{"compound": "trigonal SrZn2CO", "space_group": "P3m1, No. 156", "method": "GGA-PBE", "remark": "doubtful: it includes the strain energy of another functional's geometry", "enthalpy of formation [eV atom⁻¹]": -0.45}
{"compound": "hcp elemental tin", "system": "at a pressure of 3 GPa", "method": "LDA", "remark": "doubtful", "average Fermi velocity [10⁵ m/s]": 12.68}